Calculated properties

## hydroxylated α-cristobalite SiO₂(101) (single silanols, 4.9 OH/nm²), reaction O-BF2* + H2O → O-BF(OH)* + HF (co-reactant's ligand exchange; following O-H* + BF3 → O-BF2* + HF; the grafted B is bonded to one O of the surface), lateral cell size 1.63 nm²
r²SCAN+rVV10 results
remark: this method missed its lab check on barriers
reaction barrier with respect to the adsorbed initial state: 0.76 eV
relative energy of the TS (separated reactants = 0): -0.19 eV
ΔE‡_rev (adsorbed products → TS): 0.28 eV
effective barrier with desorption included (largest climb from any state to a later one along the reaction path): 1.02 eV

## otherwise clean Ge(001)-2×1 with an in-plane strain of −3.0%, reaction PH2* → PH* + H* (decomposition of an adsorbed fragment; the group's H moves to a surface Ge atom that is two bonds from its site, and its P atom bonds to a surface Ge atom that is two bonds from its site) at the two atoms of one dimer (Ge-PH2 and Ge-H), lateral cell area of 2.41 nm²
HSE06-D3(BJ)//r²SCAN+rVV10 results
remark: r2SCAN+rVV10 missed its lab check on barriers; its electronic state is in doubt; may be too high, as neighbouring dimers tilt alike at a saddle
energy barrier: 1.60 eV
Ea,rev: 1.05 eV

## amorphous Si₃N₄ with NH₂ and NH surface densities of 4.3 and 4.3 nm⁻², etch step (*N)3SiF + HF(g) + HF(g) → (*N)2SiF2 + *NH + HF(g) (HF breaking the Si-N back bond, with a second HF as the proton's relay), attack on the 1.74 Å bond of the Si with pre-reaction bonds to F (1.61 Å) and N (1.74, 1.74, 1.75 Å), in a cell of 1.16 nm²
rev-vdW-DF2//r²SCAN+rVV10 results
remark: r2SCAN+rVV10 missed its lab check on barriers; a barrierless path may exist; a higher saddle may lie on the way; a lower path may exist; a proton is already shared or passed in the adsorbed state; its edge-sharing tetrahedra may be unusually reactive; one patch of a glass that a learned potential made; one site of one small amorphous model; the surface is metastable, as it has a lower form
activation energy Ea with respect to the adsorbed reactant state: 2.19 eV

## unpassivated Si(111)-2×2 surface with silicon adatoms, reaction PCl3(g) → PCl2* + Cl* (dissociative adsorption; PCl2 goes to the Si adatom and Cl to the Si rest atom) at an adatom and the nearest rest atom (bare Si and bare Si), lateral cell area of 1.54 nm²
rev-vdW-DF2//r²SCAN+rVV10 results
remark: r2SCAN+rVV10 missed its lab check on barriers
energy barrier measured from the adsorbed state: 0.32 eV
saddle-point energy relative to the separated reactants: -0.27 eV
Ea,rev: 2.22 eV
energetic span of the reaction path (largest rise from any state to a later one): 0.32 eV